Simulation summary

We ran hybrid DFT (HSE06) on an O vacancy near the interface of amorphous Al2O3 on ZnO(11-20) (5.5 Å into the ZnO from interface 1, at a site bonded to 4 Zn) (remark: one site in one model; a metastable level; this method missed its lab check) and found that its position of the vertical +2 → +1 level above the top of the valence band of ZnO is 2.77 eV, its structural relaxation energy after vertical charging, q = +2 to q = +1 is 0.88 eV, its position of the vertical +1 → +2 level above the top of the valence band of ZnO is 0.60 eV, its structural relaxation energy after vertical charging, q = +1 to q = +2 is 1.29 eV and its ΔQ (+2/+1) is 6.4 amu^½ Å.